Crystal; Symmetry; System; Theory; Remark; Isotropic hyperfine coupling constant a_iso for ¹¹⁵In [MHz]; Axial hyperfine parameter b for indium-115 (with A∥ = a + 2b) [MHz]
bixbyite In2O3; Ia-3; Sn on In's site next to Zn on In's site, charge +1, spin 1/2, on the In site with 6 O at a mean 2.19 Å and the In site with 6 O at a mean 2.19 Å, about C1 symmetry, nucleus: In with 6 O at 2.15 to 2.19 Å, 2.17 Å from the atom with the most spin; r²SCAN on HSE06 geometries; "a lower, rearranged state exists; the isotropic part lacks core polarization"; -119; -3.33